crystal & case & functional & remark & ionisation energy (polarization's positive face) [eV] & ionisation energy (polarization's negative face) [eV] & electron affinity (polarization's positive face) [eV] & electron affinity (polarization's negative face) [eV] & calculated band gap (counting any surface states) [eV] \\
\hline
free-standing (001) slab of polar orthorhombic (Pca21) HfO2 with 6 cation layers & polar axis c, in-plane lattice relaxed, with areas as cut, with 1 × (OH⁻ added on the positive face and H⁺ added on the negative face) per 26 Å² cell & r2SCAN+rVV10 & not checked against measurements; sensitive to the arrangement of H; the k-mesh can miss a band edge & 6.48 & 6.35 & 2.46 & 2.33 & 4.02 \\